When SrAg2GeSe4 in I222 is calculated with HSE, the calculated band gap is 0.73 eV. When Sr2SbBr in R-3m is calculated with r²SCAN, the calculated band gap is 1.40 eV. When CuCdGeSi2As5 in P1 is calculated with HSE, the calculated band gap is 0.89 eV. When Hf3Nb2Si3 in P63/mcm is calculated with r²SCAN, the calculated band gap is 0.00 eV. When dolomite-type BaTi(BO3)2 is calculated with DD-r2SCANH with spin-orbit coupling, the calculated band gap is 5.44 eV. When NaBa2NH2 in R-3m is calculated with G0W0 with spin-orbit coupling, the calculated band gap is 2.75 eV. We ran r2SCAN+rVV10 on La2Ir2I in R-3m and found that its calculated band gap is 0.00 eV. When LiAlO2 in P41212 is calculated with HSE, the calculated band gap is 6.55 eV. When CaBi2SnI4 in P-3m1 is calculated with HSE, the calculated band gap is 0.68 eV. We ran HSE on Ba3Ga2TiO8 in Pc and found that its calculated band gap is 3.81 eV. When TaNbO5 in I4/mmm is calculated with HSE, the calculated band gap is 2.65 eV. When MgSnO3 in R3c is calculated with HSE, the calculated band gap is 4.20 eV. As measured, MgSnO3 (phase not stated) has an optical gap of 3.38 eV (film, direct allowed, spray-deposited from 1:1 Mg:Sn solution, annealed at 500 C, Tauc plot). When Nb2Pt2GaAl in P-4m2 is calculated with HSE, the calculated band gap is 0.74 eV. We ran HSE on CsTlF2 in P4mm and found that its calculated band gap is 4.16 eV. We ran HSE on RbClF4 in I4/mcm and found that its calculated band gap is 5.53 eV. When Y2Ti3O9 in Cc is calculated with HSE, the calculated band gap is 3.91 eV.